Simulation summary

We ran r2SCAN-D4/SMD//B3LYP-D4 on the cleavage by aqueous OH⁻ of the P–O bond in the PSG cluster model PO(OH)₂-OPO(OH)₂ (3 additional explicit waters, etchant concentration 1 mol/L, direct mechanism with no adduct formation, alternative to the lowest-energy path located) (remark: this method missed its lab check) and found that its Gibbs energy barrier at 25 °C (largest rise from the reactants or any minimum reached first) is 112.7 kJ/mol. We ran transition-state theory on rev-vdW-DF2//r2SCAN+rVV10 on the reaction O-[C3H9Si]* + Mo(NtBu)2(NMe2)2 → O-Mo(NtBu)2(NMe2)* + [C3H9Si]NMe2 (Mo(NtBu)2(NMe2)2 = bis(tert-butylimido)bis(dimethylamido)molybdenum) at a full inhibitor layer of (dimethylamino)trimethylsilane (bound by SiMe3(NMe2) + H* → SiC3H9* + C2H7N; 2.8 per nm²), less one molecule per cell, on a-SiO₂ slab with 4.1 surface OH per nm² (A = 1.45 nm², P = 10 Pa) (remark: not checked against measurements; an unconfirmed saddle; one patch of a glass that a learned potential made; the slab has a lower form; with estimated vibrations) and found that its log10 of the rate constant of the reaction from the adsorbed state in s⁻¹ (250 °C) is -11.0. When the reaction SiBr3CH3* → SiBr3* + CH3* on Si-terminated NbSi2(10-12) is calculated with RPBE//rev-vdW-DF2 (remark: not checked against measurements), the reaction energy (each species adsorbed separately) is -0.36 eV. When MoO(NH₃)* rearrangement to Mo(NH₂)(OH)* over Mo/N-terminated β-Mo₂N(001) is calculated with harmonic transition-state theory on r2SCAN+rVV10//rev-vdW-DF2 (remark: the same calculation in rev-vdW-DF2 missed its lab check on barriers), the log10 of the forward rate constant in s⁻¹ (200 °C) is 1.6, the log10 of the forward rate constant in s⁻¹ (300 °C) is 3.5 and the log10 of the forward rate constant in s⁻¹ (400 °C) is 4.9. When an ordered monolayer of the thiol C6H6S (R-SH → RS* + H*, R = phenyl, H* on a surface anion) on adsorbate-free monoclinic HfO₂(1̄11) surface (1-molecule cell, 2.29 molecules/nm²) is calculated with r2SCAN+rVV10 on rev-vdW-DF2 geometries (remark: this kind of calculation missed its lab check; such changes were mostly too negative), the change in work function on coating (the step in the vacuum level, with no band bending) is -0.71 eV. We ran scalar-relativistic r2SCAN on an isolated system of one neutral carbon atom and one neutral lead atom (lowest of the calculated electronic states) and found that its energy of the next electron configuration found above the lowest (1.5 Å apart) is 0.90 eV, its energy of the next electron configuration found above the lowest (1.6 Å apart) is 0.26 eV, its energy of the next electron configuration found above the lowest (1.8 Å apart) is 0.71 eV and its energy of the next electron configuration found above the lowest (2 Å apart) is 0.52 eV. When the reaction Hacac → acac* + H* (by O-H scission; Hacac = acetylacetone (enol)) on amorphous WO3 with 4.1 OH per nm² (a model of tungsten's native oxide) (1.46 nm² cell, gas at 10 Pa) is calculated with transition-state theory on HSE06-D3(BJ)//r2SCAN+rVV10 (remark: r2SCAN+rVV10 missed its lab check on sticking probabilities; from a constrained structure, not a true saddle; one patch of a glass that a learned potential made; the product can fall back, so it assumes a further step that takes 1 s; with estimated vibrations), the log10 of the net rate per site in s⁻¹, ignoring competing reactions (150 °C) is -2.0, the log10 of the net rate per site in s⁻¹, ignoring competing reactions (250 °C) is -4.4, the log10 of the net rate per site in s⁻¹, ignoring competing reactions (350 °C) is -6.0 and the log10 of the net rate per site in s⁻¹, ignoring competing reactions (450 °C) is -7.2. We ran r2SCAN+rVV10 on a surface Ni atom (bonded to 4 Si, and to C and Mo of the adsorbate; 0.1 Å above the adsorbate-free surface's top heavy atom) beside intact adsorbed Mo(CO)6 on clean NiSi(010) slab (Miller indices referred to the Pnma cell with b shortest) (θ = 0.89 nm⁻²) (remark: the thin slab distorts; the surface is metastable, as it has a lower form; at best metastable, as a reacted form is lower; a bond of the surface opens) and found that its shortest bond length Ni-Si is 2.26 Å, its longest bond length Ni-Si is 2.33 Å, its bond length Ni-C (to the adsorbate) is 2.02 Å and its bond length Ni-Mo (to the adsorbate) is 2.80 Å. When SiF₃I adsorbed at the Ni-terminated (100) face of δ-Ni₂Si, with axes b < a < c is calculated with rev-vdW-DF2, the zero-point energy change on adsorption is 0.01 eV, the net Bader charge on the adsorbate is 0.05 e, the work function change on adsorption (one adsorbate per 1.05 nm²) is -0.48 eV and the highest harmonic wavenumber of the adsorbate is 954 cm-1. When the reaction GeH4(g) → GeH3* + H* (dissociative adsorption) at two neighbouring rebonded atoms at a step's foot (bare Si and bare Si) on 2×1-reconstructed Si(001) with rebonded SB steps, otherwise H-terminated (4.73 nm² surface cell) is calculated with transition-state theory on rev-vdW-DF2//r2SCAN+rVV10 (remark: r2SCAN+rVV10 missed its lab check on barriers), the log10 of the rate constant of crossing the barrier in s⁻¹ (from the adsorbed state, 800 °C) is 11.7 and the log10 of the rate constant of crossing the barrier in s⁻¹ (from the adsorbed state, 1000 °C) is 11.7. We ran PBE0-D3(BJ) on the gas-phase reaction [Zn(NHMe)2]2 → 2 Zn(NHMe)2 (remark: not checked against measurements) and found that its dissociation enthalpy at 298 K is 147.1 kJ/mol and its reaction entropy at 298 K and 1 bar is 193 J/(mol K). We ran r2SCAN+rVV10 on H2S adsorbed on θ-TaN(0001), with a full layer of NH in the places of the next N (coverage 1.12 per nm², intact) (remark: an idealized termination) and found that its net Bader charge on the adsorbate is -0.02 e and its work function change on adsorption is 0.46 eV. When a substitutional Re atom (Re_{Ag}) in Ag (space group Fm3̄m) is calculated with RPBE, the local moment on the solute is 2.0 μB and the change in the total moment from the defect is 2.3 μB. We ran HISS on amorphous indium zinc oxide (In:Zn = 1:3) with self-trapped holes forming a peroxide defect of charge +2 (at most a few Å from an O site at E_VBM, starting coordination 4 × Zn (r = 1.91, 1.93, 1.97, 2.18 Å)) (remark: a learned potential made the glass; not checked against measurements, and a related check on crystals missed; a single hole may be bound too weakly; one site in one model) and found that its effective correlation energy U is -0.87 eV. When aqueous [TeO2(OH)2]²⁻ (seesaw, singlet) is calculated with ωB97M-V/SMD//B3LYP-D4 with 12 explicit outer waters, the mean total intrinsic atomic orbital charge on the outer waters is -0.81 e. When the gas-phase dissociation (CF3)2C=CH2⁻ → CF3CCH2⁻ + CF3 (parent molecule: hexafluoroisobutene) is calculated with ωB97M-V//ωB97X-D3(BJ) (remark: not checked against measurements), the dissociation energy at 0 K is 3.07 eV. When an O atom (bonded to 3 In and 1 Zn; 3.43 Å from the defect) at an O vacancy holding one H (charge +1; as H on metal; the missing O was bonded to 1 In and 3 Zn; nearest metals Zn at 1.9 Å, Zn at 2.3 Å, In at 2.6 Å, Zn at 2.9 Å and Ga at 3.2 Å) in InGaZnO₄ (amorphous, quench rate = 270 K/ps) is calculated with r²SCAN (remark: such values missed their lab check; a learned potential made the glass; includes a lasting rearrangement of the glass), the quadrupole coupling C_Q of ¹⁷O is 3.06 MHz and the field-gradient asymmetry η is 0.27. When the removal of one surface atom as SO(g) on monolayer MoS₂ with 0.7 × 10¹⁴ cm⁻² of adsorbed oxygen (1.40 nm² surface cell) is calculated with r2SCAN+rVV10 (remark: not checked against measurements; an upper bound), the removal energy (at the easiest site found, with any ligands taken from the surface) is 3.70 eV. When gaseous La(SMe)3 (name: tris(methanethiolato)lanthanum) is calculated with ωB97M-V//ωB97X-D3(BJ), the change in the cation's energy on relaxing from the neutral's geometry is -0.92 eV and the change in the anion's energy on relaxing from the neutral's geometry is -0.09 eV. We ran r2SCAN + T-matrix and Boltzmann transport on interstitial Fe in β-Si3N4 (space group P63/m) (charge +1, 3 unpaired electrons, no free-carrier scattering, 1e20 defects/cm³) (remark: this method missed its lab check on dopants that give free carriers; the defect's scattering is probably a little low; leaves out scattering by the defect's spin or reorientation; this method makes the pure crystal's conductivity far too high) and found that its lattice thermal conductivity at 300 K (perpendicular to c) is 98.8 W/(m K) and its lattice thermal conductivity at 300 K (along c) is 236 W/(m K). We ran rev-vdW-DF2 on CH₃NCH₂ adsorbed on the (110) facet of Al₃Ti with Al as the terminating layer and found that its shortest bond from adsorbate C to surface Al is 1.99 Å, its shortest bond from adsorbate N to surface Al is 1.90 Å, its shortest bond from adsorbate N to surface Ti is 2.40 Å, its longest C-H bond length within the adsorbate is 1.11 Å and its longest C-N bond length within the adsorbate is 1.48 Å. When the transition state of the gas-phase reaction MoO2Br2 + Si(NH2)4 → MoO(OSi(NH2)3)(NH2)Br2 (singlet path; second reactant: a molecular model of an amino group; surface modeled: silicon nitride) is calculated with ωB97X-V (remark: another of the model's groups binds in the highest saddle, which may lie too low), the Si-N distance (breaking bond) is 1.97 Å, the Si-N Mayer bond order (breaking bond) is 0.75, the Mo-N distance (forming bond) is 2.16 Å, the Mo-N Mayer bond order (forming bond) is 0.68, the Si-O distance (forming bond) is 1.85 Å and the Si-O Mayer bond order (forming bond) is 0.70. When a single Ge-for-Rh substitution 2.3 Å under the mixed Al–Rh termination of RhAl(110) is calculated with BEEF-vdW on rescaled rev-vdW-DF2 geometries (remark: the same calculation in rev-vdW-DF2 missed its lab check on pure metals; metastable, as a structure with a displaced host atom lies lower), the substitution energy (Ge taken from solid Ge, Rh returned to solid Rh) is 2.92 eV and the segregation energy (from the like site 4.3 Å deep, negative if this site is favored) is -0.77 eV. When aqueous Si-Si bond breaking by H2O with the aid of 1,2-diaminoethane for silicon modeled as a Si(OH)₃-SiH₃ cluster (associative attack at 1 molar etchant, with 3 more water molecules included explicitly) is calculated with r2SCAN-D4/SMD//B3LYP-D4 (remark: this method missed its lab check), the Gibbs energy of the reactant complex relative to the separated reactants (25 °C) is -12.4 kJ/mol, the Gibbs energy of the first transition state relative to the separated reactants (Si-O forms and 2 H transfers, 25 °C) is 38.0 kJ/mol, the Gibbs energy of the first intermediate relative to the separated reactants (adduct, 25 °C) is 29.1 kJ/mol, the Gibbs energy of the second transition state relative to the separated reactants (Si-Si breaks, 25 °C) is 36.3 kJ/mol, the Gibbs energy of the second intermediate relative to the separated reactants (with the bond broken and a new group on the center, 25 °C) is -10.0 kJ/mol and the Gibbs energy of the third intermediate relative to the separated reactants (with the bond broken and a new group on the center, 25 °C) is -6.5 kJ/mol. We ran rev-vdW-DF2//r2SCAN+rVV10 on the reaction Ru(tmm)(CO)3 → C7H5O3Ru* + H* (by C-H scission; Ru(tmm)(CO)3 = tricarbonyl(trimethylenemethane)ruthenium) at a full inhibitor layer of pivalic acid (bound by tBuCOOH → C5H9O2* + ½ H2; 3.8 per nm²), less one molecule per cell, on bare Ru(0001) (1.57 nm² cell) (remark: not checked against measurements; the inhibitors move aside, over an unknown barrier; the top may be a constrained point on the way into the layer) and found that its transition-state energy (relative to the separated reactants) is 0.16 eV and its shift of the transition-state energy by the inhibitor (inhibited less uninhibited surface, each at its best site) is 3.20 eV. When the reaction Si-N + H2 → Si-H + H-N of one molecule with one Si-N bond in a-SiOCN (11 at.% H, Si₄₀O₄₀N₁₈C₁₀H₁₄ supercell) (for a single 1.75 Å bond selected for a low-lying final state, target Si attached to 2 O and 2 N, leaving N 3-fold coordinated by Si at 125° and 126° to the bond) is calculated with r2SCAN+rVV10 (remark: this method missed its lab check on reaction energies; the glass is a bond-switching model), the reaction energy (from the free gas and the empty glass, negative if favourable) is -0.27 eV. We ran RPBE//rev-vdW-DF2 on the SiI₂* → SiI* + I* step on the Si-terminated PtSi(011) slab (axes b < a < c) (remark: not checked against measurements) and found that its reaction energy (each species adsorbed separately) is -0.61 eV. When Ru on Zr's site in monoclinic ZrO2 (space group P21/c) (net spin 2 μB at charge 0 and 1 μB at charge -1) is calculated with r2SCAN + one-dimensional multiphonon theory with HSE06 coupling (remark: the host also self-traps holes; from an extrapolated curve; other routes probably dominate; such values missed their lab check badly, and real capture can be far faster), the direct multiphonon capture cross-section at 300 K (hole capture at charge -1) is 4.7e-22 cm². We ran r2SCAN molecular dynamics on one impact of a neutral 15 eV Ar atom on clean Mo(110) (incidence: normal, aim offset: 0.1 Å from center of widest top-layer gap, impact parameters: 1.56 Å (Mo, top) and 1.72 Å (Mo, top), slab: 0 K, depth origin: highest host atom (negative = above)) (remark: one trajectory, not a mean) and found that its kinetic energy of the projectile (at 49.9 fs) is 0.25 eV, its kinetic energy of the projectile (at 77.5 fs) is 2.21 eV, its kinetic energy of the projectile (at 96.1 fs) is 2.92 eV, its kinetic energy of the projectile (at 113.1 fs) is 3.12 eV, its kinetic energy of the projectile (at 129.8 fs) is 3.16 eV and its kinetic energy of the projectile (at 146.4 fs) is 3.16 eV. We ran CCSD(T)//ωB97X-D3(BJ) on the gas-phase dissociative ionization e⁻ + SO2Cl2 → SO2Cl + Cl⁺ + 2 e⁻ (remark: not checked against measurements) and found that its thermochemical threshold energy at 0 K is 15.44 eV. We ran ωB97X-D3(BJ) on gaseous PbCl2⁻ (doublet, anion of: lead dichloride) and found that its harmonic wavenumber (mode 1 of 3 in ascending order) is 78 cm-1, its harmonic wavenumber (mode 2 of 3 in ascending order) is 239 cm-1 and its harmonic wavenumber (mode 3 of 3 in ascending order) is 261 cm-1. When an isolated system of one neutral helium atom and one neutral copper atom (zero of energy at infinitely separated atoms, lowest electronic state obtained) is calculated with scalar-relativistic ωB97M-V (remark: not checked against measurements), the interaction energy (1.2 Å apart) is 3.248 eV, the interaction energy (1.3 Å apart) is 2.068 eV, the interaction energy (1.4 Å apart) is 1.378 eV, the interaction energy (1.5 Å apart) is 0.966 eV, the interaction energy (1.6 Å apart) is 0.712 eV and the interaction energy (1.8 Å apart) is 0.430 eV.